crystal & system & functional & result \\
\hline
Al(hfac) adsorbed on Al/Cu-terminated η2-CuAl(001) (axes b < c < a) & hfac: hexafluoroacetylacetonate & rev-vdW-DF2 & shortest bond from adsorbate Al to surface Cu 2.51 Å; shortest bond from adsorbate Al to surface Al 2.75 Å; shortest bond from adsorbate O to surface Al 1.88 Å; shortest bond from adsorbate C to surface Al 2.21 Å; longest Al-O bond length within the adsorbate 1.93 Å; longest O-C bond length within the adsorbate 1.46 Å \\
AlH$_{3}$I on the (101) face of Al/Cu-terminated θ-CuAl$_{2}$ & - & rev-vdW-DF2 & shortest bond from adsorbate Al to surface Cu 2.46 Å; shortest bond from adsorbate Al to surface Al 2.78 Å; shortest bond from adsorbate H to surface Cu 1.67 Å; shortest bond from adsorbate H to surface Al 1.79 Å; shortest bond from adsorbate I to surface Al 2.90 Å; longest Al-H bond length within the adsorbate 2.01 Å \\